compound, space group, system, expt., functional, result
Ni₂₃Ge₆Se₄ (010), "C222, #21", without spin polarization, -, r2SCAN+rVV10, work function φ 4.5 eV
germanium disulfide, "I-42d, #122", -, "GeS2 (amorphous): optical gap = 3.07 eV (298 K, Tauc gap)", r2SCAN meta-GGA, theoretical energy band gap 3.0 eV
ordered IrSb₁.₅As₁.₅ (31-42), "R-3, #148", -, -, r2SCAN+rVV10, E_surf 1.4 J m-2
Zn2Be3Te5, Cmc21, interstitial H, -, "the study of a defect (r2SCAN, against HSE06's band edges)", "defect formation energy for a midgap Fermi level, minimized over the allowed atomic chemical potentials 1.28 eV"
Mn₈LuSr₇Se₈O₄₈, "P1, #1", -, -, r2SCAN+U, enthalpy of formation -1.8 eV/atom
PtCu, Fd-3m, (100) surface, -, r2SCAN meta-GGA, work function φ 5.2 eV
NiCo₂Nb₂TiSi₃, "P2₁/c, #14", -, -, r2SCAN meta-GGA, enthalpy of formation -0.7 eV/atom
HfZr4N5, I4/m, -, -, r2SCAN meta-GGA, B_0 267 GPa